First-principles data

We ran r2SCAN on Cr2Ir (space group Cmcm) (-3% biaxial strain in the (001) plane) (remark: doubtful: the average over energy may be far from the value at the Fermi level itself, and can even change the other way) and found that its D(E) averaged from about 0.2 eV below to about 0.2 eV above E_F is 1.127 states/eV per atom.

We ran AM05 on SrPdS2O (space group #63) (on the lattice of SrNiS2O) and found that its D(E) averaged from about 0.2 eV below to about 0.2 eV above E_F is 0.437 states/eV per atom.